DFT results

| compound | case | method | remark | standard deviation of the whole ESR pattern from In, Ga and H hyperfine splittings [mT] | standard deviation of the whole ESR pattern from In, Ga and H hyperfine splittings (without the nucleus that adds most) [mT] | participation ratio of the spin (as a share of a cell of about 170 atoms) |
|---|---|---|---|---|---|---|
| amorphous phase of InGaZnO4 (3 K/ps quench) | O vacancy (charge +1; the missing O was bonded to 3 Ga; nearest metals Ga at 1.9 Å, Ga at 1.9 Å, Ga at 2.2 Å, Ga at 2.9 Å and Zn at 3.4 Å) | LAK on r2SCAN geometries | not checked against measurements; a learned potential made the glass; this form is never the stable one in HSE06 | 58.0 | 9.5 | 0.046 |